Simulation summary

According to DFT-r2SCAN, RuBiS in P21/c has a mean on site force constant (Bi) of 168 N/m, a mean on site force constant (Ru) of 253 N/m and a mean on site force constant (S) of 188 N/m.

At the r2SCAN+U level, VKCs2F6 in R-3m shows a mean on site force constant (Cs) of 33 N/m, a mean on site force constant (K) of 62 N/m, a mean on site force constant (V) of 406 N/m and a mean on site force constant (F) of 85 N/m.

According to DFT-r2SCAN, MgCaSrSi2O7 in P21 has a mean on site force constant (Sr) of 113 N/m, a mean on site force constant (Ca) of 103 N/m, a mean on site force constant (Mg) of 241 N/m, a mean on site force constant (Si) of 765 N/m and a mean on site force constant (O) of 300 N/m.

According to DFT-r2SCAN, TaAlO4 in P21/c has a mean on site force constant (Al) of 254 N/m, a mean on site force constant (Ta) of 500 N/m and a mean on site force constant (O) of 257 N/m.

At the DFT-r2SCAN level, Ba2CaB2S6 in C2/m shows a mean on site force constant (Ba) of 52 N/m, a mean on site force constant (Ca) of 90 N/m, a mean on site force constant (B) of 290 N/m and a mean on site force constant (S) of 149 N/m.

At the DFT-r2SCAN level, CdP4 in P21/c shows a mean on site force constant (Cd) of 58 N/m and a mean on site force constant (P) of 191 N/m.

According to DFT-r2SCAN, antiperovskite AlCe3C has a mean on site force constant (Ce) of 83 N/m, a mean on site force constant (Al) of 44 N/m and a mean on site force constant (C) of 67 N/m.

According to r2SCAN+rVV10, SbPoCl in P63mc has a mean on site force constant (Sb) of 93 N/m, a mean on site force constant (Po) of 95 N/m and a mean on site force constant (Cl) of 25 N/m.

According to DFT-r2SCAN, Al3YN4 in Cm has a mean on site force constant (Y) of 363 N/m, a mean on site force constant (Al) of 279 N/m and a mean on site force constant (N) of 276 N/m.

At the DFT-r2SCAN level, double perovskite TaAlSr2O6 shows a mean on site force constant (Sr) of 109 N/m, a mean on site force constant (Al) of 285 N/m, a mean on site force constant (Ta) of 563 N/m and a mean on site force constant (O) of 220 N/m.

At the DFT-r2SCAN level, FeNbSb half-Heusler shows a mean on site force constant (Nb) of 220 N/m, a mean on site force constant (Fe) of 227 N/m and a mean on site force constant (Sb) of 227 N/m.

At the DFT-r2SCAN level, FeSi64 in P-43m shows a mean on site force constant (Fe) of 84 N/m and a mean on site force constant (Si) of 217 N/m.

According to r2SCAN+U, CoZnP2O7 in P21/c has a mean on site force constant (Zn) of 156 N/m, a mean on site force constant (Co) of 157 N/m, a mean on site force constant (P) of 1008 N/m and a mean on site force constant (O) of 366 N/m.

According to r2SCAN+rVV10, Zn2CdSe3 in Cc has a mean on site force constant (Cd) of 95 N/m, a mean on site force constant (Zn) of 99 N/m and a mean on site force constant (Se) of 135 N/m.

At the DFT-r2SCAN level, Th3P4-type Zr3N4 shows a mean on site force constant (Zr) of 290 N/m and a mean on site force constant (N) of 212 N/m.

At the r2SCAN+rVV10 level, In2ZnSeS3 in P1 shows a mean on site force constant (Zn) of 104 N/m, a mean on site force constant (In) of 161 N/m, a mean on site force constant (Se) of 130 N/m and a mean on site force constant (S) of 135 N/m.

According to DFT-r2SCAN, CaO3 in Aea2 has a mean on site force constant (Ca) of 132 N/m and a mean on site force constant (O) of 227 N/m.

At the r2SCAN+U level, YFeO4 in I41/amd shows a mean on site force constant (Y) of 195 N/m, a mean on site force constant (Fe) of 601 N/m and a mean on site force constant (O) of 197 N/m.

At the DFT-r2SCAN level, CsBiO2 in C2/c shows a mean on site force constant (Cs) of 36 N/m, a mean on site force constant (Bi) of 277 N/m and a mean on site force constant (O) of 133 N/m.

According to DFT-r2SCAN, Al2Er3 in P42/mnm has a mean on site force constant (Er) of 80 N/m and a mean on site force constant (Al) of 85 N/m.

According to DFT-r2SCAN, V2Cu2BaO8 in I-42d has a mean on site force constant (Ba) of 89 N/m, a mean on site force constant (Cu) of 202 N/m, a mean on site force constant (V) of 754 N/m and a mean on site force constant (O) of 231 N/m.

At the DFT-r2SCAN level, IrAsSe in Pca21 shows a mean on site force constant (Ir) of 311 N/m, a mean on site force constant (As) of 254 N/m and a mean on site force constant (Se) of 222 N/m.

According to DFT-r2SCAN, Al4CdAs4Se in R3m has a mean on site force constant (Cd) of 98 N/m, a mean on site force constant (Al) of 160 N/m, a mean on site force constant (As) of 169 N/m and a mean on site force constant (Se) of 133 N/m.

According to r2SCAN+rVV10, Tl2TeI6 in P21/c has a mean on site force constant (Tl) of 19 N/m, a mean on site force constant (Te) of 123 N/m and a mean on site force constant (I) of 42 N/m.

At the r2SCAN+rVV10 level, Sr5Bi2O2 in P4/mmm shows a mean on site force constant (Sr) of 80 N/m, a mean on site force constant (Bi) of 70 N/m and a mean on site force constant (O) of 84 N/m.

According to DFT-r2SCAN, AuCuF4 in P-1 has a mean on site force constant (Cu) of 228 N/m, a mean on site force constant (Au) of 238 N/m and a mean on site force constant (F) of 106 N/m.

According to DFT-r2SCAN, RbKB2H8 in R-3m has a mean on site force constant (Rb) of 31 N/m, a mean on site force constant (K) of 31 N/m, a mean on site force constant (B) of 485 N/m and a mean on site force constant (H) of 137 N/m.

According to DFT-r2SCAN, Th2PON in P3m1 has a mean on site force constant (Th) of 232 N/m, a mean on site force constant (P) of 122 N/m, a mean on site force constant (O) of 128 N/m and a mean on site force constant (N) of 155 N/m.

At the DFT-r2SCAN level, ScMg2BiO6 in R3 shows a mean on site force constant (Bi) of 484 N/m, a mean on site force constant (Mg) of 163 N/m, a mean on site force constant (Sc) of 241 N/m and a mean on site force constant (O) of 190 N/m.

According to DFT-r2SCAN, Ni2ZrP2 in I4/mmm has a mean on site force constant (Zr) of 105 N/m, a mean on site force constant (Ni) of 143 N/m and a mean on site force constant (P) of 206 N/m.

At the DFT-r2SCAN level, AlIrHfMg in F-43m shows a mean on site force constant (Mg) of 131 N/m, a mean on site force constant (Hf) of 252 N/m, a mean on site force constant (Ir) of 163 N/m and a mean on site force constant (Al) of 126 N/m.

At the DFT-r2SCAN level, BaMgAsF in P4/nmm shows a mean on site force constant (Ba) of 84 N/m, a mean on site force constant (Mg) of 94 N/m, a mean on site force constant (As) of 99 N/m and a mean on site force constant (F) of 56 N/m.